Q: What does optB88-vdW//r²SCAN+rVV10 give for the reaction Ru(EtCp)* + H2 → RuH* + EtCpH on amorphous SiO2 with 4.1 OH per nm², carrying the product of O-H* + Ru(EtCp)(dmpd) → O-Ru(EtCp)* + Hdmpd (1.45 nm² surface unit cell) (remark: not checked against measurements; one patch of a glass that a learned potential made; the precursor's own reaction is doubtful; the reference surface isn't in its lowest form; the reference surface relaxed to a lower form; the saddle may be that of another motion; the slab has a lower form)?
A: The activation energy from the adsorbed state is 1.42 eV and the ETS − E(separated reactants) is 1.07 eV.